Simulation summary

Compound  Symmetry  System  Method  Remark  Initial-state C 1s binding-energy shift from the perfect crystal (mean over 3 atoms 1.7 Å from the defect's centre) [eV]  Initial-state C 1s binding-energy shift from the perfect crystal (mean over 3 atoms 2.8 Å from the defect's centre) [eV]  Initial-state C 1s binding-energy shift from the perfect crystal (mean over 3 atoms 3.5 Å from the defect's centre) [eV]
4H-silicon carbide  #186  B in an interstitial position, 4H polytype, charge state +1  r2SCAN  such values missed their lab check  1.55  0.12  0.58